Calculated properties

[MACE-MPA-0 (machine-learned potential)] Ag1 Pd2 Zr1 [I4/mmm]: elastic tensor component C44 = 88.00 GPa, ν_VRH = 0.330, polycrystalline P-wave velocity = 4.788 km s⁻¹, polycrystalline shear wave velocity = 2.411 km s⁻¹, Debye temperature from elastic constants = 312.4 K
[PET-OMat-S (machine-learned potential)] Y2GaC [R-3m]: elastic tensor component C44 = 36.66 GPa, ν_VRH = 0.242, polycrystalline P-wave velocity = 4.853 km s⁻¹, polycrystalline shear wave velocity = 2.831 km s⁻¹, Debye temperature from elastic constants = 336.8 K
[MACE-MPA-0 (machine-learned potential)] ordered Hf0.5Ti1.5Si [P-3m1]: elastic tensor component C44 = 74.82 GPa, ν_VRH = 0.284, polycrystalline P-wave velocity = 6.278 km s⁻¹, polycrystalline shear wave velocity = 3.447 km s⁻¹, Debye temperature from elastic constants = 455.0 K
[MACE-MPA-0 (machine-learned potential)] As2 B5 Bi2 Sb1 [R3m]: elastic tensor component C44 = 41.23 GPa, ν_VRH = 0.311, polycrystalline P-wave velocity = 4.928 km s⁻¹, polycrystalline shear wave velocity = 2.582 km s⁻¹, Debye temperature from elastic constants = 332.5 K
[PET-MAD-S 1.6 (machine-learned potential)] Al4BP5 [I-4m2]: elastic tensor component C44 = 72.86 GPa, ν_VRH = 0.235, H_V (empirical estimate) = 8.799 GPa, polycrystalline P-wave velocity = 8.316 km s⁻¹, polycrystalline shear wave velocity = 4.894 km s⁻¹, Debye temperature from elastic constants = 608.7 K
[PET-OMat-S (machine-learned potential)] Pb4HgS3Se2 [I4mm]: elastic tensor component C44 = 12.60 GPa, ν_VRH = 0.270, polycrystalline P-wave velocity = 2.831 km s⁻¹, polycrystalline shear wave velocity = 1.589 km s⁻¹, Debye temperature from elastic constants = 174.8 K
[PBEsol] Ag1 Al2 Li1 Te4 [I-42m]: elastic tensor component C44 = 16.55 GPa, highest zone-center phonon frequency of the computed cell = 364.5 1/cm, ν_VRH = 0.335, polycrystalline P-wave velocity = 3.506 km s⁻¹, polycrystalline shear wave velocity = 1.746 km s⁻¹, Debye temperature from elastic constants = 189.0 K
[Stillinger-Weber (force field)] Cd5 Hg1 S1 Te5 [P3m1]: elastic tensor component C44 = 18.85 GPa, ν_VRH = 0.300, polycrystalline P-wave velocity = 3.450 km s⁻¹, polycrystalline shear wave velocity = 1.843 km s⁻¹, Debye temperature from elastic constants = 192.5 K
[MACE-MPA-0 (machine-learned potential)] Hf1 P2 Ru2 [I4/mmm]: elastic tensor component C44 = 15.90 GPa, ν_VRH = 0.402, polycrystalline P-wave velocity = 5.303 km s⁻¹, polycrystalline shear wave velocity = 2.143 km s⁻¹, Debye temperature from elastic constants = 295.1 K
[EAM (force field)] Ag1 Cu2 Pd3 [P-3m1]: elastic tensor component C44 = 35.30 GPa, ν_VRH = 0.377, polycrystalline P-wave velocity = 4.428 km s⁻¹, polycrystalline shear wave velocity = 1.966 km s⁻¹, Debye temperature from elastic constants = 272.0 K
[MACE-MPA-0 (machine-learned potential)] Dy1 Pt1 Si3 [I4mm]: elastic tensor component C44 = 57.81 GPa, ν_VRH = 0.340, polycrystalline P-wave velocity = 4.843 km s⁻¹, polycrystalline shear wave velocity = 2.383 km s⁻¹, Debye temperature from elastic constants = 306.6 K
[SevenNet-l3i5 (machine-learned potential)] La3Zn2Ge [P4/mmm]: elastic tensor component C44 = 26.93 GPa, ν_VRH = 0.354, polycrystalline P-wave velocity = 3.332 km s⁻¹, polycrystalline shear wave velocity = 1.584 km s⁻¹, Debye temperature from elastic constants = 177.8 K